We ran r2SCAN on CsK3 (space group No. 194) (remark: the magnetic order is undecided) and found that its largest atomic moment is 0.08 μB, its magnetisation is 0.02 T and its size of the spin polarisation at Fermi level is 27 %.
We ran r2SCAN on Mn4AlB4 (space group No. 71) and found that its largest atomic moment is 2.40 μB, its magnetisation is 0.00 T, its size of the spin polarisation at Fermi level is 0.00 % and its lead of parallel spins over the best other order is -12 meV per magnetic atom.